First-principles data

r²SCAN gives the (101) surface plane of La2RhAl4Ge2 in I4/mmm (Al termination above Ge) a tensile surface stress τ averaged over in-plane directions of 1.3 N/m. r²SCAN with HSE06 band edges predicts that Ti replacing Ta in InTa(PO4)2(SO4) in Cc (remark: further charges may be stable) has a zero-phonon line for electron capture in charge state 0 of 3.37 eV, a Franck–Condon relaxation energy on electron trapping by the 0 charge state of 1.28 eV, a mean phonon energy of the q → q − 1 electron-capture transition with q = 0 of 81 meV, a Huang–Rhys factor (lower bound) for electron capture in the 0 charge state of 15.7, a classical electron capture barrier ΔEb (initial charge 0) of 0.85 eV and an emission maximum assuming radiative electron capture by a center of charge 0 of 2.09 eV. r²SCAN with HSE06 band edges gives β-Ga2O3 an n-type doping limit below the CBM of -0.83 eV. r²SCAN predicts that the (001) surface plane of Ti5Mn4Fe in P4/mmm (Ti termination above Mn, Ti, Mn and Ti and, on the other side, Mn termination above Ti, Mn, Ti and Fe) has a mean surface excess energy per unit area of 1.68 J m-2 and a mean tensile surface stress averaged over in-plane directions of 2.2 N/m.